First-principles data

Formula	Space group	Theory	Remark	Energy relative to the Pmma structure [meV/atom]
MoCu	Pm-3m	DFT-LDA	doubtful: it includes the strain energy of another functional's geometry	262.0